Calculated properties

- Pb2HfSe4 in Pbam, temperature: 900, bands: hse06, carriers: electrons, doping: 19: AMSET without the carriers' screening of phonons (r2SCAN's bands fitted to HSE06's, with spin-orbit coupling) μ_e (AMSET, 900 K) 3 cm² V⁻¹ s⁻¹, AMSET electron mobility along the second-best axis at 900 K 3 cm² V⁻¹ s⁻¹, POP share of the total electron scattering rate at 900 K (pure crystal) 97 %, intrinsic electron–polar-phonon scattering rate at 900 K 496.9 per ps, AMSET-calculated mobility at 900 K for an electron concentration of 10¹⁹ cm⁻³ 3 cm² V⁻¹ s⁻¹, electrical conductivity at an electron concentration of 10¹⁹ cm⁻³ and 900 K (AMSET) 5 S/cm
- lutetium hafnium nitride LuHfN2 in P4/mmm, No. 123: r2SCAN meta-GGA r2SCAN square-wire resistivity ρ (w = 8 nm, T = 300 K) 22.2 μΩ cm
- BPH4 in P2_12_12_1, No. 19: r2SCAN+rVV10 mass density 1.20 g/cm^3, energy above the lowest-energy combination of other phases 19 meV/atom, cohesion energy 3.36 eV atom⁻¹
- NaLa2Ga3GeAs4O2 in P3m1, No. 156, temperature: 300: Boltzmann equation in r2SCAN mode-averaged phonon linewidth normalized by frequency at 300 K with the r2SCAN meta-GGA 1.3 %, relative coherence contribution to the lattice thermal conductivity at 300 K (BTE, r2SCAN) 2.06 %